Simulation summary

- CaY<sub>2</sub>Pt<sub>2</sub>Au (I4mm): HSE06 hybrid DFT formation energy -1.09 eV/atom
- BaLa<sub>2</sub>Cu (P4mm): optPBE-vdW formation energy -0.03 eV/atom
- Ta<sub>3</sub>NbNi<sub>2</sub> (Fmm2): r2SCAN meta-GGA formation energy -0.23 eV/atom
- NbVMo<sub>2</sub>Se<sub>8</sub> (Pmm2): HSE06+D3(BJ) formation energy -0.80 eV/atom
- Sr<sub>2</sub>SSe (R-3m): HSE06 hybrid DFT (remark: doubtful: it includes the strain energy of another functional's geometry) formation energy -2.28 eV/atom
- NbAl<sub>2</sub> (P2/m): HSE06 hybrid DFT (remark: doubtful: it includes the strain energy of another functional's geometry) formation energy -0.29 eV/atom
- Ta<sub>2</sub>Mo<sub>2</sub>CN (Pm): BLYP formation energy -0.41 eV/atom
- LiInO<sub>2</sub> (I-42d): MACE-MPA-0 (machine-learned potential) formation energy -1.81 eV/atom
- Cu<sub>2</sub>ZnSnSe<sub>3</sub>S (Cm): r2SCAN meta-GGA formation energy -0.50 eV/atom
- TaZr<sub>3</sub>C<sub>4</sub> (Pm-3m): DFT (PBEsol) formation energy -0.88 eV/atom
- Cu3Si (P63/mmc): DFT (PBEsol) formation energy -0.11 eV/atom [experiment: Cu3Si (phase not stated): formation enthalpy = -13.6 kJ/mol]
- Li<sub>2</sub>BaCaSb<sub>2</sub> (P-3m1): RPA@r2SCAN formation energy -1.10 eV/atom